r2SCAN+rVV10 gives a surface Ir atom (bonded to H and 9 Ir; 1.2 Å below the adsorbate-free surface's top heavy atom) beside intact adsorbed SiH3(NEt2) on (2×2) phase of fcc-site O on Ir(111) at 1/4 ML coverage (surface coverage 0.98 nm⁻²) (remark: at best metastable, as a reacted form is lower) an internuclear distance of the iridium-hydrogen bond of 1.83 Å and an iridium–iridium bond length of 2.72 Å.